First-principles data

At the PBEsol+DMFT level, Ni at the Pt position (Ni_Pt) in Pt₂Co in I4/mmm (1 out of 18) shows a largest lasting moment of a d shell in the paramagnet of 1.480 μB and a largest instantaneous moment of a d shell of 1.887 μB.
According to PBEsol+DMFT, GaCo₃Fe₂ in P3̄m1 has a largest lasting moment of a d shell in the paramagnet of 2.544 μB and a largest instantaneous moment of a d shell of 2.766 μB.
At the PBEsol+DMFT level, Mn₂Ca₂O₂SSe in P1 shows a largest lasting moment of a d shell in the paramagnet of 4.784 μB and a largest instantaneous moment of a d shell of 4.807 μB.
According to PBEsol+DMFT, a neutral Zr vacancy (13-fold site) in Zr6CoSn2 in P-62m (27-atom cell) has a largest lasting moment of a d shell in the paramagnet of 0.105 μB and a largest instantaneous moment of a d shell of 1.450 μB.
At the PBEsol+DMFT level, Sb substituting for Sn in Mn3GeSn2 in P6/mmm (1 in 12) shows a largest lasting moment of a d shell in the paramagnet of 2.471 μB and a largest instantaneous moment of a d shell of 2.943 μB.
At the PBEsol+DMFT level, Rh₂CrSb in I4/mmm shows a largest lasting moment of a d shell in the paramagnet of 3.775 μB and a largest instantaneous moment of a d shell of 3.956 μB.
According to PBEsol+DMFT, vanadium at the Sc position in monoclinic wolframite scandium orthoniobate (1 out of 4) has a largest lasting moment of a d shell in the paramagnet of 1.938 μB and a largest instantaneous moment of a d shell of 2.142 μB.
At the PBEsol+DMFT level, Zn at the Li position (Zn_Li) in Ti₂FeLiO₆ in R3 (1 out of 4) (remark: not the ground state) shows a largest lasting moment of a d shell in the paramagnet of 4.698 μB and a largest instantaneous moment of a d shell of 4.730 μB.
According to PBEsol+DMFT, a (110) slab of Ni₃PdFe₂Mn₂ in P4/mmm (5.6 Å thick film) has a largest lasting moment of a d shell in the paramagnet of 3.876 μB and a largest instantaneous moment of a d shell of 3.964 μB.
According to PBEsol+DMFT, the (100) surface of NbPt2 in Immm (4.2 Å film) has a largest lasting moment of a d shell in the paramagnet of 0.159 μB, a largest instantaneous moment of a d shell of 1.708 μB and a mass enhancement of the quasiparticles of 1.058.
According to PBEsol+DMFT, YRhF6 in R-3 has a largest lasting moment of a d shell in the paramagnet of 0.000 μB and a largest instantaneous moment of a d shell of 0.780 μB.
At the PBEsol+DMFT level, Ta₂NbZrSi₂ in P4mm shows a largest lasting moment of a d shell in the paramagnet of 0.041 μB, a largest instantaneous moment of a d shell of 1.732 μB and a mass enhancement of the quasiparticles of 1.040.